Calculated properties

Q: What does DFT-r2SCAN give for Nb₂Pd₉Au [P4/mmm]?
A: The width of hyperbolic range is 0.00 eV and the mean interband ε2 from 800 to 2500 nm is 40.

Q: What does DFT-r2SCAN give for Fe3Ir [P2/m]?
A: The width of hyperbolic range is 0.00 eV and the mean interband ε2 from 800 to 2500 nm is 45.

Q: What does DFT-r2SCAN give for Zr₃Mn₂Fe [P4/mmm]?
A: The width of hyperbolic range is 0.00 eV and the mean interband ε2 from 800 to 2500 nm is 27.

Task: estimate the DFT-r2SCAN result for AgGa₈Al₆ [P3̄].
Answer: width of hyperbolic range 0.00 eV and mean interband ε2 from 800 to 2500 nm 93

Task: estimate the DFT-r2SCAN result for HfAu4Zn3 [P4/mmm].
Answer: width of hyperbolic range 0.00 eV and mean interband ε2 from 800 to 2500 nm 37

Task: estimate the DFT-r2SCAN result for TaNb₂Mo₂ [Cmcm].
Answer: width of hyperbolic range 0.00 eV and mean interband ε2 from 800 to 2500 nm 34

Task: estimate the DFT-r2SCAN result for Ni₈AlB₂ [C2/m].
Answer: width of hyperbolic range 0.00 eV and mean interband ε2 from 800 to 2500 nm 52

Task: estimate the DFT-r2SCAN result for AuIn8Sn2 [C2/m].
Answer: width of hyperbolic range 0.00 eV and mean interband ε2 from 800 to 2500 nm 82

Task: estimate the DFT-r2SCAN result for TiTaNiPd [P4mm].
Answer: width of hyperbolic range 0.00 eV and mean interband ε2 from 800 to 2500 nm 36

Q: What does DFT-r2SCAN give for GaAl₅ [Cmmm]?
A: The width of hyperbolic range is 0.00 eV and the mean interband ε2 from 800 to 2500 nm is 60.

Q: What does DFT-r2SCAN give for Sr₃RhTi₂O₉ [P4/mmm]?
A: The width of hyperbolic range is 0.62 eV and the mean interband ε2 from 800 to 2500 nm is 0.48.

Task: estimate the DFT-r2SCAN result for La₂Ni₂Al [P4/mbm].
Answer: width of hyperbolic range 0.00 eV and mean interband ε2 from 800 to 2500 nm 43